Calculated properties

Compound & Space group & System & Functional & Remark & Result \\
\hline
α-Al₂O₃ & - & Ge at the Al position, charge -3, Ge relaxed off the site, no free-carrier scattering, 1e20 defects/cm³, 300 K, relaxation-time approximation & HSE06 (partly with r2SCAN force constants) + T-matrix and Boltzmann transport & the same calculation in r2SCAN missed its lab check on dopants that give free carriers; the defect's scattering is probably a little low; may not be converged in the phonon mesh & 50% accumulation frequency of the lattice thermal conductivity 3.9 THz; phonon MFP Λ at κ_cum/κL = 50% 35 nm \\
decomposition of surface-bound Al(CH₃)₂Br to surface-bound Al(CH₃)₂ and bromine adatom on Mo(111) & - & - & optB88-vdW//rev-vdW-DF2 & the same calculation in rev-vdW-DF2 missed its lab check & Ea from the adsorbed reactant 0.16 eV; transition-state energy relative to the gas-phase reactant -3.07 eV \\
CHNH on Si-terminated TaSi₂(101̄2) & - & - & rev-vdW-DF2 & this method missed its lab check & formation energy taking CH₄(g), NH₃(g) and H₂(g) as reference states 0.83 eV \\
cubic CoSi₂ & No. 225 & Ir at the Co position & PBEsol & not checked against measurements & formation energy relative to the most stable Ir site in the extreme Co-rich limit, where a native defect has zero formation energy 0.00 eV; formation energy relative to the most stable Ir site in the extreme Si-rich limit, where a native defect has zero formation energy 0.00 eV; E_f − E_f,min for Ir sites at mid-range chemical potentials 0.00 eV \\
gas-phase reaction InCl2 → InCl + Cl & - & - & a collision-limit estimate on ωB97M(2)//PBE0-D3(BJ) & not checked against measurements & log10 of the upper limit to the high-pressure-limit rate constant (s⁻¹) at 200 °C -4.6; log10 of the upper limit to the high-pressure-limit rate constant (s⁻¹) at 300 °C -1.1; log10 of the upper limit to the high-pressure-limit rate constant (s⁻¹) at 400 °C 1.3 \\
gaseous ReMe⁻ & - & sextet, anion of: methylrhenium & B2GP-PLYP-D3(BJ)//ωB97X-D3(BJ) & the quartet is spin-contaminated, so the true gap may differ much & electronic energy of the quartet relative to the sextet 0.56 eV \\
Si–N bond cleavage by OH⁻ at Si(NH₂)₂-NH in the Si(NH₂)₂NH(SiH₂NH) ring (silicon nitride cluster model) in aqueous solution & - & 3 further explicit waters, etchant at 1 mol/L, associative path & r2SCAN-D4/SMD//B3LYP-D4 & this method missed its lab check & G_rel of the reactant complex (RC) at 25 °C, with the infinitely separated reactants set to zero 26.0 kJ mol⁻¹; G_rel of the Si–O bond-forming, H-transfer transition state TS1 (25 °C, zero at separated reactants) 51.4 kJ mol⁻¹; ΔG(separated reactants → intermediate adduct) at 25 °C 4.9 kJ mol⁻¹; relative Gibbs energy of TS2 (Si-N cleavage and H transfer, 25 °C, separated reactants = 0) 3.8 kJ mol⁻¹; G_rel of the product complex (25 °C, reference: infinitely separated reactants) -92.7 kJ mol⁻¹ \\
cubic IrAl & No. 221 & Ir vacancy & PBEsol + dilute-defect thermodynamics with r2SCAN vibrations & the same calculation in r2SCAN missed its lab check on diffusion in compounds; pairs of vacancies form at almost no cost in this crystal & log10 of the equilibrium defect concentration per lattice site at 400 °C in the stoichiometric crystal -3.1; log10 ceq (per lattice site) at 400 °C, Al-rich by 0.2 at.% -2.4; log10 ceq (per lattice site) at 400 °C, Ir-rich by 0.2 at.% -3.7 \\
amorphous InGaZnO₄ cooled from the melt at 3 K/ps & - & In atom (bonded to 6 O at 2.07 to 2.38 Å), defect-free, quenched sample 3 & r2SCAN with semicore states & such values missed their lab check, which had only other elements; a learned potential made the glass & ¹¹⁵In NQCC (C_Q) -119 MHz \\
zinc blende Ga0.75Sc0.25N with La on 8.33% of the cation sites & - & stress-free, one quasi-random Ga32Sc12La4N48 cell & r2SCAN+rVV10 & not checked against measurements & E − Ewz 60.8 meV per formula unit \\
the gas-phase dissociation SiH2(CF3) → SiH2 + CF3 & - & - & CCSD(T)//ωB97X-D3(BJ) & not checked against measurements & ΔE_diss(0 K) 2.61 eV \\
gas-phase dissociation PMe2 → PMe + CH3 & - & - & CCSD(T)//ωB97X-D3(BJ) & not checked against measurements & ΔE_diss(0 K) 2.83 eV \\
single Mo adatom on the Ru(0001) surface alloy with 25 at.% Ge in the outermost layer & - & - & PBEsol & not checked against measurements; the added element's arrangement is assumed & adatom migration barrier for hopping in the most favourable direction 0.609 eV; activation energy for adatom exchange with a surface atom 1.047 eV \\
layered hexagonal AlN co-doped with 8.33 cat% Zn and 8.33 cat% Si, held flat & - & stress-free, one quasi-random Al40Zn4Si4N48 cell & r2SCAN+rVV10 & - & V per cation 19.48 Å3; c/a lattice parameter ratio 1.271 \\
gaseous TiF2 & - & name: titanium difluoride & binary-encounter-Bethe (BEB) theory on Hartree-Fock orbitals with an ωB97M-V threshold & not checked against measurements; Hartree-Fock's electronic state may differ from DFT's & electron collisional ionisation rate coefficient in a Maxwellian plasma with kT_e = 2 eV 1.8e-16 m³/s; electron collisional ionisation rate coefficient in a Maxwellian plasma with kT_e = 3 eV 1e-15 m³/s; electron collisional ionisation rate coefficient in a Maxwellian plasma with kT_e = 5 eV 5.6e-15 m³/s; electron collisional ionisation rate coefficient in a Maxwellian plasma with kT_e = 10 eV 2.9e-14 m³/s \\
wurtzite AlN with Mg on 16.7% of the cation sites and Ta on 8.33% of the cation sites & - & (0001) film at +2% biaxial strain, one quasi-random Al36Mg8Ta4N48 cell, uniform polarization reversal through the layered hexagonal structure & r2SCAN & not checked against measurements & barrier height for polarization switching 190.7 meV per formula unit; reaction energy of polarization switching, E_final − E_initial, without dopant rearrangement 6.4 meV per formula unit; ferroelectric polarization Ps along c, half of the total reversal 2P_s 116.9 μC/cm2 \\
Si(111):H with one H on every atop site & - & band of the symmetric C-H stretch of CH3 bonded to C (3 modes per cell) at the reacting site after the step Si-H* + Hf(NEtMe)4 → Si-Hf(NEtMe)3* + HNEtMe, 1.2 nm² cell & rev-vdW-DF2 & not checked against measurements; the product may have lower forms & IR intensity per cell from the dynamic dipole normal to the surface 0.3 km/mol \\
isolated neutral H–Ge atom pair & - & lowest electronic state found, spin-unrestricted & scalar-relativistic r2SCAN & - & spin-squared expectation value ⟨S²⟩ at 0.25 Å 3.75; spin-squared expectation value ⟨S²⟩ at 0.3 Å 3.75; spin-squared expectation value ⟨S²⟩ at 0.35 Å 3.75; spin-squared expectation value ⟨S²⟩ at 0.4 Å 3.75; spin-squared expectation value ⟨S²⟩ at 0.45 Å 3.75; spin-squared expectation value ⟨S²⟩ at 0.5 Å 3.75 \\
TiN(001)/m-HfO₂(010)/TiN(001) stack with 3.7 extra O atoms per nm² & - & added Mg atom (bonded to 5 O at 1.96 to 2.17 Å; 3.2 Å into the monoclinic HfO2(010) from the electrode's outer plane) at Mg on Hf's site (3.2 Å into the monoclinic HfO2(010) from the electrode's outer plane) in a stack & r2SCAN ΔSCF & atoms' shifts narrowly missed their lab check; one small model of the interface; the oxide's binding energies are probably too high & XPS binding energy of Mg 2p with respect to the Fermi level, calibrated to a single experimental line 49.94 eV \\
reaction AlH2(Me-amd)* → AlH2* + Me-amd* on Al-terminated θ-CuAl2(001) & - & Me-amd: N,N'-dimethylacetamidinate & harmonic transition-state theory on optB88-vdW//rev-vdW-DF2 & the same calculation in rev-vdW-DF2 missed its lab check on barriers; DFT didn't follow the whole path & lg(k_fwd/s⁻¹) at 200 °C 7.5; lg(k_fwd/s⁻¹) at 300 °C 8.8; lg(k_fwd/s⁻¹) at 400 °C 9.7; log10 of the reverse rate constant in s⁻¹ at 300 °C, per site at unit coverages 8.5; reactive sticking coefficient at 300 °C (log10) 0.0 \\
Cl on O's site in amorphous In-Ga oxide (In:Ga = 3:1) & - & mean over sites, Fermi level at the conduction band minimum, against ½Cl2 and ½O2 & HSE06 (relaxed in HSE06) & a learned potential made the glass; not checked against measurements; the sites that gave a value needn't be typical; some sites trap no further electrons; some of its traps are shallow in r2SCAN, and may ionise in a larger cell & energy required to form the defect in charge state -1 3.73 eV \\
rutile SnO₂ & - & Sn vacancy, charge -1, spin 1/2, about C1 symmetry, nucleus: Sn with 6 O at 1.92 to 2.25 Å, 3.0 Å from the atom with the most spin & HSE06 & the state is in doubt; the isotropic part lacks core polarization & tin-119 hyperfine tensor eigenvalue with the smallest absolute value 55.8 MHz; intermediate-magnitude principal component of the tin-119 hyperfine interaction 56.7 MHz; largest-magnitude principal value of the ¹¹⁹Sn hyperfine tensor 62.8 MHz \\
isolated neutral Na–Co atom pair & - & lowest electronic state found, head-on collision, by centre-of-mass energy & scalar-relativistic LDA & not checked against measurements & distance of closest approach r0 at E = 1 eV 1.685 Å; distance of closest approach r0 at E = 3 eV 1.534 Å; distance of closest approach r0 at E = 10 eV 1.304 Å; distance of closest approach r0 at E = 30 eV 1.080 Å; distance of closest approach r0 at E = 100 eV 0.841 Å; distance of closest approach r0 at E = 300 eV 0.614 Å \\
reaction Ta((CH3)3CNH)N* → TaN* + (CH3)3CNH* on N-terminated ε-TaN(10-11) & - & - & RPBE//rev-vdW-DF2 & an earlier saddle may be higher & Ea from the adsorbed reactant 0.65 eV \\
amorphous SiCN:H with a hydrogen content of 39 at.% (simulation cell Si₃₆N₂₂C₂₈H₅₄) & - & reaction Si-CH3 + CH3OH → Si-OCH3 + CH4 of one molecule with one Si-CH3 bond, at the bond with the lowest transition state found & r2SCAN+rVV10 & barely checked against measurements; the glass is a bond-switching model; probably about 0.2 eV too low, to judge by coupled cluster on molecules & activation energy relative to the molecule's lowest-energy state next to the bond 1.70 eV \\
cyclo[CH₂CH₂CH₂CH₂CH] adsorbed on the Ni-terminated (100) surface of δ-Ni₂Si (lattice axes b < a < c) & - & - & r2SCAN+rVV10//rev-vdW-DF2 & the same calculation in rev-vdW-DF2 missed its lab check & formation energy w.r.t. CH₄(g) + H₂(g) 3.59 eV \\
gaseous Si(CF3)Cl2 & - & name: dichloro(trifluoromethyl)silicon & CCSD(T)//ωB97X-D3(BJ) & not checked against measurements & vertical ionization energy 9.42 eV; adiabatic IE 8.24 eV; VEA 2.15 eV; VDE (anion) 3.88 eV \\
La on Pt's site in free-standing monolayer 1T-PtSe2 & - & - & HSE06 & a hybrid suits the metal reservoir poorly; not checked against measurements & formation energy when neutral (from double-hcp La and fcc Pt) -2.28 eV \\
amorphous In-Ga-O with In:Ga = 1:1 & - & nearest metal to an H on metal at an O vacancy holding one H (charge +1) & LAK ΔSCF on r2SCAN geometries & not checked against measurements; a learned potential made the glass; some sites include a lasting rearrangement of the glass & intersite spread in the chemical shift of the Ga 2p photoelectron binding energy (1σ, restricted to the 8 sites where that atom is Ga) 0.18 eV; intersite spread in the chemical shift of the In 3d photoelectron binding energy (1σ, restricted to the 4 sites where that atom is In) 0.20 eV \\
gaseous MoCpH2 & - & name: (cyclopentadienyl)dihydridomolybdenum & r2SCAN-D4//ωB97X-D3(BJ) & - & relative electronic energy of the doublet state (quartet = 0) 0.21 eV \\
2H-WS₂ & - & O at the S position, in the growth that favours it most, with chemical potentials relative to the elements of -3.22 eV for O and -1.37 eV for S & r2SCAN+rVV10 with HSE06 band edges & not checked against measurements & ΔEf(q = 0) with the Fermi energy at the VBM 0.48 eV; E_form (EF at midgap) 0.48 eV \\
hexagonal VSi₂ & No. 180 & Ge at the Si position & RPBE + defect scattering theory & not checked against measurements; only the initial slope, as a whole at.% may add far less & orientationally averaged specific residual resistivity (dilute limit) 1.91 μΩ cm per at.% \\